DFT results

Formula & Symmetry & System & expt. & Theory & Remark & Result \\
\hline
CdAsI & P2₁/m & - & - & rVV10 & - & D(E) averaged from about 0.2 eV below to about 0.2 eV above EF 0.191 states/eV per atom; G_VRH 6.29 GPa; isotropic Young's modulus in the Voigt–Reuss–Hill (VRH) scheme 17.32 GPa; isotropic Poisson ratio (VRH) 0.376 \\
InGaPSb & P-4m2 & - & - & WC & - & cell volume per atom 27 Å3/atom \\
TiTaCo3Ir & R3m & - & - & GGA-PBEsol & - & E_f -0.4 eV/atom \\
Hf₄C₂AsS & P-6m2 & - & - & TPSS & doubtful: it includes the strain energy of another functional's geometry & E_f -1.3 eV/atom \\
Cu3Bi & I4/mmm & on the lattice of Ni3Bi & - & WC & - & D(E) averaged from about 0.2 eV below to about 0.2 eV above EF 0.323 states/eV per atom; average band velocity magnitude at EF 9.017 10⁵ m/s \\
PdSn3P4 & Pc & - & - & vdW-DF2 & doubtful: it includes the strain energy of another functional's geometry & energy relative to the ordered I-42m structure 23.68 meV atom⁻¹ \\
HfFe2Pd9 & P4/mmm & - & - & PET-OMat-S (machine-learned potential) & - & K0 165 GPa \\
c-ZrO₂ & - & - & density 5.89 g/cm³ (cubic, single crystal), a = 5.12 Å (cubic fluorite, value depends on stabiliser content) & GGA-PBEsol & - & density 6.290 g cm⁻³; ⟨dNN⟩ 2.194 Å; a-axis length 5.067 Å; mean bond length between the Zr site and its 8 nearest neighbours 2.194 Å \\
Sr₄Ag₃Sn & Pmm2 & - & - & HSE06 & - & theoretical VBM–CBM gap 0.0 eV \\
BaYSb & I4/mmm & - & - & GGA-PBEsol & - & E_f -0.9 eV/atom \\
GeSnO₃ & R3m & - & - & GW (G0W0@HSE06) & - & theoretical lowest direct band-gap energy E_dir 4.630 eV \\
ScPdNiGa & P6₃mc & - & - & GGA-PBEsol & - & cell volume per atom 15 Å3/atom \\
V₆WCr & P4/mmm & - & - & SevenNet-l3i5 (machine-learned potential) & - & K0 203 GPa \\
chalcopyrite CuBSe₂ & - & -1.5% isotropic strain within the (001) plane & - & r²SCAN & - & cell volume per atom 17 Å3/atom \\
HfZrTaSe₆ & R3 & - & - & r2SCAN+D3(BJ) & - & cell volume per atom 24 Å3/atom \\
B19 TiPt & - & -1% isotropic strain within the (100) plane & - & r²SCAN & - & distance from Pt to its farthest first-shell neighbor 2.948 Å; lattice strain perpendicular to the (100) planes 0.857 % \\
Ta₂Nb₇ & C2/m & at p = 2 GPa & - & GGA-PBEsol & - & cell volume per atom 17 Å3/atom \\
Nb8V & I4/mmm & -0.8% uniaxial strain along [001] & - & GGA-PBEsol & - & theoretical VBM–CBM gap 0.0 eV \\
La₃Au₂ & I4/mmm & - & - & r²SCAN & - & E_f -0.7 eV/atom \\
HgMn6Te7 & I-4m2 & on the lattice of HgZn6Te7 & - & GGA-PBEsol & - & total magnetic moment per atom 2.0 μB/atom \\
AlIn₃Se₄ & P1 & ordered P1 structure with 50% unlike-atom pairs & - & HSE06+D3 & - & cell volume per atom 29 Å3/atom \\
Zr₂CdN & Cmcm & - & - & MACE-MPA-0 (machine-learned potential) & without LO-TO splitting & highest optical phonon frequency at Γ 463 1/cm \\
MgIrRuFeC & Pmmm & - & - & HSE06 & not the ground state & theoretical VBM–CBM gap 0.0 eV \\
AlInSi₂S₆ & P312 & - & - & LDA & - & electron effective mass m* 0.21 m_0 \\